DFT results

We ran r²SCAN on Ti4CN2 (space group I-4m2) and found that its electron-phonon resistivity at 300 K is 47 μΩ-cm. We ran PBEsol on Ti4GaSnN2 (space group P-6m2) and found that its electron-phonon resistivity at 300 K is 24 μΩ-cm. When Y5Ag intermetallic (space group P4/mmm, #123) is calculated with PBEsol, the electron-phonon resistivity at 300 K is 58 μΩ-cm. We ran r²SCAN on Y2NiCu intermetallic (space group Amm2, #38) (on the lattice of La2NiCu) and found that its electron-phonon resistivity at 300 K is 40 μΩ-cm. When CaLuTeSe (space group R3m) is calculated with r²SCAN, the electron-phonon resistivity at 300 K is 37 μΩ-cm. We ran PBEsol on Pd (space group Fm-3m, #225) (+1.6% biaxial strain in the (110) plane) and found that its electron-phonon resistivity at 300 K is 8 μΩ-cm. In the lab, unstrained Pd (Fm-3m) shows a resistivity of 10.7 μΩ cm (291 K, conductivity). When Ta2BP (space group P6_3/mmc, #194) is calculated with r²SCAN, the electron-phonon resistivity at 300 K is 19 μΩ-cm. When Ga2NAs (space group P3m1, #156) (+1% biaxial strain in the (0001) plane) is calculated with PBEsol, the electron-phonon resistivity at 300 K is 46 μΩ-cm.